- rock-salt TiC (space group Fm-3m), +1.6% biaxial strain in the (001) plane, other dimensions held: PBEsol N(E) within ~0.2 eV of EF 0.153 states/eV per atom, mean carrier speed at the Fermi energy 5.618 10⁵ m/s, ħω_p (directional average) 3.507 eV, unscreened plasma energy in the basal plane 3.533 eV, c-axis Drude plasma frequency 3.455 eV, orientation-averaged ρλ product 24.64 10⁻¹⁶ Ω m²
- NiAs-type PtSn (space group P63/mmc): optB88-vdW N(E) within ~0.2 eV of EF 0.410 states/eV per atom, mean carrier speed at the Fermi energy 8.914 10⁵ m/s
- BeSTe4 (space group I-4): PBE N(E) within ~0.2 eV of EF 0.202 states/eV per atom
- A15 V3Pt (space group Pm-3n): optB88-vdW N(E) within ~0.2 eV of EF 1.354 states/eV per atom
- TiTaWAl5 (space group P4/mmm): LDA N(E) within ~0.2 eV of EF 0.552 states/eV per atom
- InGaNSb (space group R3m): r²SCAN N(E) within ~0.2 eV of EF 0.149 states/eV per atom
- δ-TiH2 (space group Fm-3m), -3% biaxial strain in the (001) plane: r²SCAN N(E) within ~0.2 eV of EF 0.314 states/eV per atom, mean carrier speed at the Fermi energy 2.843 10⁵ m/s, ħω_p (directional average) 3.141 eV, unscreened plasma energy in the basal plane 3.246 eV, c-axis Drude plasma frequency 2.920 eV, orientation-averaged ρλ product 17.11 10⁻¹⁶ Ω m²
- ThCr2Si2-type LaPd2As2: r2SCAN+SOC N(E) within ~0.2 eV of EF 0.305 states/eV per atom
- Li3In2 (space group R-3m), +4.5% shear strain between [1-100] and [0001]: PBEsol N(E) within ~0.2 eV of EF 0.209 states/eV per atom, ħω_p (directional average) 5.479 eV, orientation-averaged ρλ product 16.42 10⁻¹⁶ Ω m², strain energy per atom 2.251 meV/atom, shearing stress 0.899 GPa
- β-Sn (space group I4_1/amd): PBE+D3(BJ) N(E) within ~0.2 eV of EF 0.472 states/eV per atom, mean carrier speed at the Fermi energy 12.83 10⁵ m/s
- alpha-MoB2 (space group P6/mmm), at 5 GPa: LDA N(E) within ~0.2 eV of EF 0.475 states/eV per atom, mean carrier speed at the Fermi energy 6.650 10⁵ m/s
- CaC6 (space group Pm-3m), on the lattice of CaB6: PBEsol N(E) within ~0.2 eV of EF 0.475 states/eV per atom
- Ni2B (space group I4/mcm): revPBE N(E) within ~0.2 eV of EF 0.613 states/eV per atom
- Pt: MS2 N(E) within ~0.2 eV of EF 1.740 states/eV per atom, mean carrier speed at the Fermi energy 4.369 10⁵ m/s
- rock-salt TaC (space group Fm-3m), -0.5% biaxial strain in the (001) plane: revPBE N(E) within ~0.2 eV of EF 0.309 states/eV per atom, mean carrier speed at the Fermi energy 9.692 10⁵ m/s, strain energy per atom 1.417 meV/atom, average in-plane stress (tensile positive) -4.109 GPa
- Rb (space group Im-3m), at 1.5 GPa: PBE+SOC N(E) within ~0.2 eV of EF 0.889 states/eV per atom, mean carrier speed at the Fermi energy 6.579 10⁵ m/s